Simulation summary

r²SCAN+rVV10 run on wurtzite-structure (B4) CoO(0001) with 5.7 bridging OH per nm², standing in for the native oxide of cobalt, reaction O-[C6H11]* + Hf(NMe2)4 → O-Hf(NMe2)3* + [C6H11]NMe2* (Hf(NMe2)4 = tetrakis(dimethylamido)hafnium) at a full inhibitor layer of 3-hexyne (bound by hexyne + H* → C6H11*; 2.8 per nm²), less one molecule per cell,, lateral cell area: 1.40 nm² (remark: an unconfirmed saddle) finished: interatomic distance between the reacting carbon and nitrogen atoms at the transition state = 1.48 Å, interatomic distance between the reacting hafnium and oxygen atoms at the transition state = 2.06 Å, interatomic distance between the reacting carbon and oxygen atoms at the transition state = 1.95 Å, interatomic distance between the reacting hafnium and nitrogen atoms at the transition state = 2.44 Å